First-principles data

hybrid DFT (HSE06) predicts that monoclinic MnAu3In (P2_1/m) has a DOS near EF (about ±0.2 eV) of 0.251 states/eV per atom, a spin polarization P close to the Fermi level of -11.55 % and a max. atomic spin moment ms of 4.541 Bohr magnetons.